Calculated properties

Crystal, Case, Method, Remark, "log10 uptake-rate ratio, Cu(111) over SiO₂, at 150 °C (lower bound)", "log10 uptake-rate ratio, Cu(111) over SiO₂, at 250 °C (lower bound)", "log10 uptake-rate ratio, Cu(111) over SiO₂, at 350 °C (lower bound)", "Upper bound of log_10(r_Cu(111)/r_SiO₂), r = uptake rate, at 150 °C", "Upper bound of log_10(r_Cu(111)/r_SiO₂), r = uptake rate, at 250 °C", "Upper bound of log_10(r_Cu(111)/r_SiO₂), r = uptake rate, at 350 °C"
clean Cu(111) vs. amorphous SiO₂ with 4.1 OH/nm², "initial uptake of dicarbonyl(cyclopentadienyl)cobalt with no inhibitor, under 10 Pa of precursor", transition-state theory on optB88-vdW//r²SCAN+rVV10 (no better than guessing on published processes), "r2SCAN+rVV10 missed its lab check on sticking probabilities; first steps on ideal surfaces, not a film's selectivity; one patch of a glass that a learned potential made; the limits are for a further step that takes 1 s or no time; the slab has a lower form; this approach missed its lab check on selectivity; uptake on Cu(111) may be too high; uptake on SiO2 may be too low", 9.2, 4.9, 3.6, 14.1, 12.2, 10.7